| Crystal | Symmetry | Functional | Average volume per atom [Å³/atom] |
|---|---|---|---|
| Ba3P5Pr4 | P-3m1 | r2SCAN+rVV10 | 33.8 |
| Bi2Te | P-3m1 | r2SCAN+D4 | 34.5 |
| Al3B6Cu8Ni12 | Fm-3m | r2SCAN | 10.0 |
| CuHf2PtZr2 | P4/mmm | r2SCAN | 19.3 |
| Pb4TiSn2TeO13 | P21 | r2SCANh | 13.8 |
| SrAs | P-62m | r2SCAN+rVV10 | 30.5 |
| Cd2Cs2Te3 | P2_12_12_1 | r2SCAN+rVV10 | 41.1 |
| Be2Mg3N2O2 | R-3m | HSE06 | 8.3 |
| BCCrSc | P6_3mc | r2SCAN | 10.8 |
| In2MoS2 | P-6m2 | vdW-DF-cx | 21.4 |
| Po2Te3Zr | Cmcm | optB88-vdW | 36.1 |
| BeMo2O4 | Ima2 | r2SCAN+U | 10.2 |
| N3Ta2V | P-62m | r2SCAN | 10.8 |
| HOSc | Pnma | HSE06 | 9.9 |
| Al4FeLiO8 | F-43m | r2SCAN+U | 9.2 |
| Mo2Na2O7 | Cmce | r2SCAN | 14.2 |
| OSbSe | C2/m | r2SCAN+rVV10 | 22.7 |
| Ti2CuZn | Fm-3m | r2SCAN | 14.9 |
| FO2V | Cc | r2SCAN | 12.3 |
| GdTaO3 | Amm2 | r2SCAN | 12.9 |
| Bi2La | C2/m | r2SCAN+rVV10 | 32.0 |
| TiW5Re2 | R-3m | r2SCAN | 15.5 |
| FeNa2O4Rh | P2/m | r2SCAN+U | 10.7 |
| O26Sn3Th10 | P2/c | HSE06 | 13.9 |